{"compound": "gas-phase oxidative addition Rh(C2H4)2(acac) + SiH4 → RhH(C2H4)2(SiH3)(acac)", "system": "acac: acetylacetonate", "method": "ωB97M-V//ωB97X-D3(BJ)", "Eckart tunneling factor at the highest transition state (100 °C)": 1, "Eckart tunneling factor at the highest transition state (200 °C)": 1, "Eckart tunneling factor at the highest transition state (300 °C)": 1, "Eckart tunneling factor at the highest transition state (400 °C)": 1}
{"compound": "gas-phase oxidative-addition pathway from PtCl2(CO)2 + SiH2Cl2 to Pt(SiH2Cl)Cl3(CO)2", "method": "ωB97M-V//ωB97X-D3(BJ)", "Eckart tunneling factor at the highest transition state (100 °C)": 1, "Eckart tunneling factor at the highest transition state (200 °C)": 1, "Eckart tunneling factor at the highest transition state (300 °C)": 1, "Eckart tunneling factor at the highest transition state (400 °C)": 1}
{"compound": "gas-phase reaction of TaCl5 with Al(N(CH3)2)3 giving Ta(N(CH3)2)Cl4 and Al(N(CH3)2)2Cl by ligand exchange", "method": "ωB97M-V//ωB97X-D3(BJ)", "Eckart tunneling factor at the highest transition state (100 °C)": 1, "Eckart tunneling factor at the highest transition state (200 °C)": 1, "Eckart tunneling factor at the highest transition state (300 °C)": 1, "Eckart tunneling factor at the highest transition state (400 °C)": 1}
{"compound": "gas-phase silylation MoH2Cp2 + Si2H6 → MoH(SiH3)Cp2 + SiH4", "method": "ωB97M-V//ωB97X-D3(BJ)", "Eckart tunneling factor at the highest transition state (100 °C)": 1.1, "Eckart tunneling factor at the highest transition state (200 °C)": 1.1, "Eckart tunneling factor at the highest transition state (300 °C)": 1, "Eckart tunneling factor at the highest transition state (400 °C)": 1}
{"compound": "bimolecular gas-phase exchange PtCl2(CO)2 + Al(CH3)3 → Pt(CH3)Cl(CO)2 + Al(CH3)2Cl", "method": "ωB97M-V//ωB97X-D3(BJ)", "Eckart tunneling factor at the highest transition state (100 °C)": 1, "Eckart tunneling factor at the highest transition state (200 °C)": 1, "Eckart tunneling factor at the highest transition state (300 °C)": 1, "Eckart tunneling factor at the highest transition state (400 °C)": 1}
{"compound": "the gas-phase oxidative addition Ru(C2H5)Cp(CO) + SiH4 → RuH(C2H5)(SiH3)Cp(CO)", "method": "ωB97M-V//ωB97X-D3(BJ)", "Eckart tunneling factor at the highest transition state (100 °C)": 1, "Eckart tunneling factor at the highest transition state (200 °C)": 1, "Eckart tunneling factor at the highest transition state (300 °C)": 1, "Eckart tunneling factor at the highest transition state (400 °C)": 1}
{"compound": "gas-phase abstraction reaction of H atoms with SiHCl3 to give SiHCl2 and HCl", "method": "ωB97M-V//ωB97X-D3(BJ)", "Eckart tunneling factor at the highest transition state (100 °C)": 1, "Eckart tunneling factor at the highest transition state (200 °C)": 1, "Eckart tunneling factor at the highest transition state (300 °C)": 1, "Eckart tunneling factor at the highest transition state (400 °C)": 1}
{"compound": "gas-phase reaction CH3CH2OH + Si(OCH3)(OSiH3)3 → Si(OH)(OSiH3)3 + CH3CH2OCH3", "system": "second reactant: a molecular model of a methoxy group; surface modeled: silica", "method": "ωB97M-V//ωB97X-D3(BJ)", "Eckart tunneling factor at the highest transition state (100 °C)": 1.4, "Eckart tunneling factor at the highest transition state (200 °C)": 1.2, "Eckart tunneling factor at the highest transition state (300 °C)": 1.1, "Eckart tunneling factor at the highest transition state (400 °C)": 1.1}